Calculated properties

r2SCAN gives Ni2B [Fddd] an average Bader volume of Ni of 9.4 Å^3 and an average Bader volume of B of 6.8 Å^3.
r2SCAN gives In6AuBa [P4/mmm] a N(EF) including spin-orbit coupling of 0.30 per eV per atom.
r2SCAN+rVV10 predicts that NaRb2Br3 [C2/c] has an E_f of -1.88 eV per atom.
r2SCAN gives olivine-type Mg2SiS4 [Pnma] a b-axis hole mass mh,b of 0.85 m_0, a hole mass along the a-axis of 0.95 m_0 and a hole effective mass along [001] of 2.1 m_0.
r2SCAN+rVV10 gives BiAc2K3Se6 [C2/m] an effective mass of holes at 4° to the a-axis of 2.2 m_0, a b-axis hole mass mh,b of 2.5 m_0 and a mh* (4° from c*) of 19 m_0.
r2SCAN gives In3PdSr4 [Pmm2] a real permittivity ε′ at 633 nm of -7.0 and an Im(ε) at 633 nm of 11.
r2SCAN gives SnZn2AgSr [Imm2] a wavelength of the dip in reflectivity of 560 nm and a reflectivity at the bottom of the spectral dip of 53 %.
r2SCAN gives Ni5Se8 [F-43m] an E_f of -0.34 eV per atom.